With hybrid DFT (HSE06), we obtain for the Ag-Cu compound Ag7Cu3 in P4mm a DOS within ~0.2 eV of E_F of 0.241 states/eV per atom.

With mBEEF, we obtain for LiZrSe2 in P-3m1 (remark: doubtful: it includes the strain energy of another functional's geometry) a heat of formation of -1.44 eV atom⁻¹.